Calculations on GaPOSe3 (P1) with HSE yield a theoretical VBM–CBM gap of 3.1 eV.
Calculations on rutile SnO2 (P42/mnm) (-1.2% uniaxial strain along [100]) with r²SCAN yield an E_strain of 0.693 meV atom⁻¹ and a uniaxial tensile stress (negative in compression) of -1.493 GPa.
Calculations on IrCr7 (I4/mmm) with GGA-PBEsol (remark: doubtful) yield a density of states within about 0.2 eV of the Fermi energy of 1.050 states/eV per atom, a spin polarisation of the electronic states near the Fermi level of 24.01 % and a highest spin magnetic moment among all atomic sites of 0.596 μB.
Calculations on Mg2Pb2SnS5 (R3m) (at 3 GPa) with r²SCANh yield a theoretical VBM–CBM gap of 0.7 eV.
With HSE, we obtain for W2SiGe (P2/m) a theoretical VBM–CBM gap of 0.0 eV.
Calculations on PtSe (R3m) ((0001) in-plane biaxial strain of +2%) with r²SCAN yield a length of lattice vector a of 10.80 Å, a cell parameter along the c axis of 3.500 Å, a mass density of 11.60 g/cm^3, a mean nearest-neighbor separation of 2.521 Å, a smallest first-neighbour distance of selenium of 2.521 Å and a d_max from Se to its first coordination shell of 2.659 Å.
With HSE, we obtain for SnVO4 (Cmmm) a net magnetization of 0.2 Bohr magnetons per atom.
Calculations on KVBr5Cl (Imm2) with SCAN yield a theoretical VBM–CBM gap of 0.7 eV.
With DFT-LDA, we obtain for Al2GaInSb4 (P-4m2) a directionally averaged hole effective mass (harmonic mean) of 0.068 m0.
Calculations on GaInSc6N8 (R3m) with GGA-PBEsol yield a me* of 0.39 m0.
With r²SCAN, we obtain for RhLaP (I41md) (uniaxial strain ε = -1.6% along [110]) a density of states within about 0.2 eV of the Fermi energy of 0.508 states/eV per atom, an E_strain of 1.836 meV atom⁻¹ and a uniaxial tensile stress (negative in compression) of -1.878 GPa.
Calculations on AlAg2BS4 (I-4) with PET-OMat-S (machine-learned potential) yield a lowest zone-center optical phonon frequency (negative if imaginary) of 33.88 cm⁻¹, a mean κ_lat (T = 300 K) of 1.160 W/m-K, a lattice thermal conductivity κ⊥ (normal to c) at 300 K of 1.168 W/m-K, a lattice thermal conductivity parallel to c (300 K) of 1.145 W/m-K and a directionally averaged lattice thermal conductivity at 300 K without isotope scattering of 1.171 W/m-K.
With GFN1-xTB (tight binding), we obtain for WSi5C6 (P3m1) a K0 of 195 GPa.
Calculations on Zn3MgSeTe3 (R3m) with PET-MAD-S 1.6 (machine-learned potential) yield an elastic modulus C44 of 17.88 GPa, a ν_VRH of 0.303, a longitudinal acoustic velocity (polycrystalline average) of 3.884 km/s, an aggregate shear-wave velocity VS of 2.065 km/s and a Debye temperature derived from elastic moduli of 226.1 K.
With r²SCAN, we obtain for MgPb4S5 (R-3m) a lowest zone-center optical phonon frequency (negative if imaginary) of 31.98 cm⁻¹.
Calculations on Li2CaAs2 (P-3m1) with r²SCAN yield a mass density of 3.196 g/cm^3, a mean nearest-neighbor separation of 2.657 Å, a length of lattice vector a of 3.961 Å, a cell parameter along the c axis of 7.792 Å and an average distance from the Li site to its 4 nearest neighbors of 2.591 Å.
Calculations on AlGa4N2Sb3 (R3m) with HISS yield a density of states within about 0.2 eV of the Fermi energy of 0.128 states/eV per atom.
With r²SCAN, we obtain for Zn2Mg3Se2Te3 (Imm2) an E_f of -0.9 eV per atom.
With HSE06+D3(BJ), we obtain for ReWS3Te (P3m1) (applied [0001]–[1-100] shear of +1.12%) a density of states within about 0.2 eV of the Fermi energy of 0.280 states/eV per atom, an E_strain of 0.179 meV atom⁻¹ and a tangential stress of 0.281 GPa.
Calculations on YScIn2N4 (P2/m) with mBJ yield a me* of 0.49 m0.
With PET-OMat-S (machine-learned potential), we obtain for Ga2Ni2RuCuTa2 (C222) (with the lattice vectors of V2CuRuNi2Ga2) a lowest zone-center optical phonon frequency (negative if imaginary) of 18.67 cm⁻¹.
With GGA-PBEsol, we obtain for AlGa2Sc2N5 (R3m) a K0 of 227 GPa.
Calculations on CdHfN2 (R-3m) with r²SCAN+SOC yield a volume per atom of 13 Å3/atom.
Calculations on ZnHgMg2SeTe3 (Cm) with r²SCAN+rVV10+SOC yield a me* of 0.09 m0.